First-principles data

We ran LAK with a full core hole on r2SCAN geometries on an O atom (neighbours Zn at 2.05 Å (which has 4 O), In at 2.12 Å (6 O), In at 2.15 Å (5 O), In at 2.31 Å (7 O)) in amorphous In-Zn oxide (In:Zn = 1:1) (defect-free, quenched sample 7, 1 eV broadening, energy scale calibrated to ZnO's measured peak) (remark: not checked against measurements; a learned potential made the glass) and found that its O K-edge XAS peak cross-section (1st of 3 peaks) is 0.92 Mb, its O K-edge absorption cross section at the 2nd of 3 peaks is 0.74 Mb and its σ_peak (O K-edge XAS, peak 3 of 3) is 0.36 Mb. We ran DFT-r2SCAN on an O atom (bonded to 1 In and 2 Ga; 2.58 Å from the defect) at an O vacancy holding one H (charge +1; as H on metal; the missing O was bonded to 2 In and 2 Ga; nearest metals In at 1.9 Å, Ga at 2.0 Å, In at 2.1 Å, Ga at 2.9 Å and Ga at 3.6 Å) in amorphous InGaO_x (In/Ga = 2/1) (remark: such values missed their lab check; a learned potential made the glass; includes a lasting rearrangement of the glass) and found that its ¹⁷O C_Q is 5.38 MHz and its quadrupolar asymmetry parameter ηQ is 0.31. We ran r2SCAN+rVV10 on the ligand transfer F* + SOCl2 → Cl* + SOFCl, which hands Cl to a top Zr atom (originally bonded to 6 F) on β-ZrF4 (-111) surface (1.80 nm^2 surface supercell) and found that its net Bader charge on the reacting Zr atom at the saddle point is 2.81 e, its net Bader charge on the reacting F atom at the saddle point is -0.64 e, its net Bader charge on the reacting S atom at the saddle point is 2.01 e and its net Bader charge on the reacting Cl atom at the saddle point is -0.60 e. When Cl_O in alpha-aluminium oxide (R-3c, #167) (C2 geometry, q = +1) is calculated with RPBE at r2SCAN's lattice, the ⟨d(Cl–Al)⟩ over 2 Al neighbors of the defect Cl is 2.125 Å. When one Ar atom in amorphous Y2Si2O7 is calculated with transition-state theory on rev-vdW-DF2 on r2SCAN+rVV10 geometries (remark: not checked against measurements; a learned potential made the glass; uncertain by an order of magnitude or more; a real film may be far more permeable; in some cells one of the path's saddles is unconfirmed, so the barrier may be too low, or a lower path may be missing), the log10 permeability in mol/(m s Pa) at 25 °C (dilute-gas limit, median of 5 cells) is -77.2, the log10 permeability in mol/(m s Pa) at 200 °C (dilute-gas limit, median of 5 cells) is -53.9, the log10 permeability in mol/(m s Pa) at 400 °C (dilute-gas limit, median of 5 cells) is -42.1 and the log10 permeability in mol/(m s Pa) at 900 °C (dilute-gas limit, median of 5 cells) is -30.2. When La_C in 4H-carborundum (4H, hexagonal C site, q=+2, 1 unpaired e⁻, La displaced from the lattice site) is calculated with r2SCAN + T-matrix (remark: not checked against measurements; the defect's scattering is probably a little low; a charged defect's resonance can depend on the cell's size; leaves out scattering by the defect's spin or reorientation), the first (lowest) phonon-scattering resonance frequency, from phase shifts, whether sharp or broad is 3.2 THz. When a neutral S atom on Si's site in clean Si(111)-2×2 with adatoms (1.54 nm² cell) is calculated with r2SCAN+rVV10 (remark: this method missed its lab check; includes a rearrangement of the surface), the layer-6-to-top-layer segregation energy at an adatom-bearing site, negative if favourable is -1.66 eV, the E_seg(L6→L1, threefold), negative for favourable segregation is -2.21 eV, the ΔE_seg from layer 6 to layer 2, negative when the atom prefers layer 2 is -0.93 eV and the segregation energy from the sixth atomic layer to the third atomic layer, negative if favourable is -0.77 eV. When Al(CH3CH(CH2)CH3)2Cl* on Al-terminated NiAl(100) is calculated with rev-vdW-DF2 (remark: this method missed its lab check), the binding energy to the surface (negative if bound) is -2.26 eV and the formation energy taking Al(s), CH4(g), HCl(g) and H2(g) as the reference states is 1.74 eV. We ran r2SCAN+rVV10 on the removal of one surface atom as TiF3(g) on rearranged form of bare C54-TiSi2(001), after adsorbing 30.6 F per nm² (1.57 nm² cell) (remark: not checked against measurements; a rebuilt layer, which a real surface needn't reach; an upper bound; r2SCAN+rVV10's magnetism here may be an artefact) and found that its ΔE_removal at the most favorable site found, with any ligands drawn from the surface is 2.08 eV. When an O atom (bonded to 2 In and 1 Ga; 3.13 Å from the defect) at an O vacancy (charge 0; the missing O was bonded to 1 In and 2 Ga; nearest metals Ga at 1.6 Å, In at 1.7 Å, Ga at 2.8 Å, Ga at 3.2 Å and Ga at 3.6 Å) in amorphous In-Ga-Zn oxide (In:Ga:Zn = 2:3:1) is calculated with LAK on r2SCAN geometries (remark: such values missed their lab check; a learned potential made the glass; includes a lasting rearrangement of the glass), the ¹⁷O C_Q is 5.13 MHz. When the surface step Zr(CH3CH(CH2)CH3)Cl3* → ZrCl3* + CH3CH(CH2)CH3* on ZrAl3(110) (D023 structure, Al-terminated) is calculated with rev-vdW-DF2, the Zr–C distance in the transition state, breaking bond is 4.04 Å, the absolute value of the transition-state imaginary frequency, frozen slab is 44 cm^-1, the net adsorbate charge at the transition state from Bader analysis is -1.44 e and the ZPE correction to Ea,fwd is -0.05 eV. We ran LAK on r2SCAN geometries on rutile GeO2:Mo (P42/mnm) with Mo_Ge on 2.08% of Ge sites, 7.5×10²⁰ cm⁻³ (without spin-orbit coupling, periodic arrangement of neutral dopant atoms, undoped bulk r2SCAN cell dimensions) (remark: not checked against measurements) and found that its Mo-projected weight of the conduction-band edge is 0.3 % and its Ec(minority spin) − Ec(majority spin) is 0.007 eV.